Simulation summary

CdSnSe2 (space group #187)
functional: PBEsol
density: 5.489 g/cc
mean NN distance: 2.793 angstrom
a: 4.838 angstrom
lattice parameter c: 5.806 angstrom
average nearest-neighbor distance at the 4-coordinate Sn site: 2.821 angstrom

ordered InP0.5Sb0.5 (space group #160), biaxially strained by +1% in the (0001) plane
functional: PBE
a: 4.494 angstrom
lattice parameter c: 21.79 angstrom
density: 4.998 g/cc
mean NN distance: 2.668 angstrom
minimum distance from Sb to its nearest neighbors: 2.808 angstrom
longest Sb–X distance (X = first-shell neighbor): 2.867 angstrom

La2YAlO6 (space group P-6m2)
functional: HSE06@PBE
theoretical Eg^dir: 5.296 eV

Mo2Co3Ni3 (space group #47)
functional: PET-OMat-S (machine-learned potential)
Voigt–Reuss–Hill shear modulus: 101.6 GPa
aggregate Young's modulus Y (VRH): 266.0 GPa

Bi2Te3, sheet
functional: HSE06@PBE
theoretical Eg^dir: 1.671 eV

WMoCSi (space group #156)
functional: PET-MAD-S 1.6 (machine-learned potential)
single-crystal elastic constant C44: 183.3 GPa
Hill-averaged Poisson ratio: 0.270
longitudinal wave velocity of the polycrystalline aggregate: 6.503 km/s
isotropic aggregate VS: 3.650 km/s
Debye temperature (elastic): 521.2 K

TaWS2Se2 (space group #156), biaxially strained by -1.5% in the (0001) plane
functional: PBE+D3(BJ)
out-of-plane strain normal to (0001): 0.409 %

wolframite-type ScTaO4, uniaxial strain ε = +3% along [001]
functional: r2SCAN
a: 4.751 angstrom
lattice parameter b: 5.680 angstrom
lattice parameter c: 5.279 angstrom
density: 6.761 g/cc
mean NN distance: 1.967 angstrom
minimum distance from O to its nearest neighbors: 1.899 angstrom